First-principles data

According to r2SCAN meta-GGA, TiTaMg2 [No. 123] has an enthalpy of formation of 0.26 eV atom⁻¹.
According to r2SCAN meta-GGA, CuInGa4S8 [No. 111] has an enthalpy of formation of -0.78 eV atom⁻¹.
According to HSE06 hybrid DFT, LiSbTe2 [R-3m] has an enthalpy of formation of -0.49 eV atom⁻¹.
At the r2SCAN meta-GGA level, Cd4Zn2Al [No. 139] shows an enthalpy of formation of 0.16 eV atom⁻¹.
At the PET-OMAD-S+D3(BJ) (machine-learned potential) level, Sr2SBr2 [No. 166] shows an enthalpy of formation of -2.36 eV atom⁻¹.
According to DFT-LDA, half-Heusler LiAlSn [No. 216] has an enthalpy of formation of -0.23 eV atom⁻¹.
According to SevenNet-l3i5 (machine-learned potential), NiGe [P4/nmm] has an enthalpy of formation of -0.20 eV atom⁻¹.
According to DFT (PBEsol), OsPdSb [No. 216] has an enthalpy of formation of 0.33 eV atom⁻¹.
At the DFT (PBEsol) level, CsAlTe2 [Ama2] shows an enthalpy of formation of -0.78 eV atom⁻¹.
According to PET-OMAD-S (machine-learned potential), InAl4P3Sb2 [R3m] has an enthalpy of formation of -0.27 eV atom⁻¹.
At the DFT-LDA level, MgAg2SnS4 [No. 82] shows an enthalpy of formation of -0.62 eV atom⁻¹.
At the PET-OMat-S (machine-learned potential) level, CaRhP [P-6m2] shows an enthalpy of formation of -1.00 eV atom⁻¹.